| Compound | Case | Functional | Remark | Result |
|---|---|---|---|---|
| reaction Ir(MeCp)* + O* → Ir(cyclo[C(CH2)CHCHCHCH])* + OH* on Ir(111) | - | r²SCAN+rVV10//rev-vdW-DF2 | this method puts whole depositions too far uphill | ΔE of reaction with adsorbates at infinite separation 0.30 eV |
| reaction acac* → CH3CCHC(CH3)O* + O* on Al-terminated RuAl(100) | acac: acetylacetonate | optB88-vdW//rev-vdW-DF2 | not checked against measurements | ΔE of reaction with adsorbates at infinite separation -0.24 eV |
| borophosphosilicate glass with three B and two P to 14 Si (modelled as Si28B6P4O75) | reaction Si-O + NH3 → Si-NH2 + H-O of one molecule with one Si-O bond, at one 1.61 Å bond picked as typical, with the attacked Si bonded to 4 O, and the leaving O to 2 Si at an angle of 139° to the bond | r²SCAN+rVV10 | this method missed its lab check on reaction energies; the glass is a bond-switching model; other bonds change too | reaction energy relative to the gas-phase molecule and the pristine glass (negative = exothermic) 0.67 eV |
| bare (110) face of tungsten | reaction [C5H7O2]* + Mo(cht)(CO)3 → [C5H7O2]Mo(cht)(CO)2* + CO (Mo(cht)(CO)3 = tricarbonyl(cycloheptatriene)molybdenum) at a full inhibitor layer of acetylacetone (enol) (bound by Hacac → C5H7O2* + ½ H2; 2.7 per nm²), 1.48 nm² cell | rev-vdW-DF2//r²SCAN+rVV10 | not checked against measurements; a spectator ligand has slipped on or left its metal | energy change of reaction from isolated reactants to adsorbed products 1.14 eV |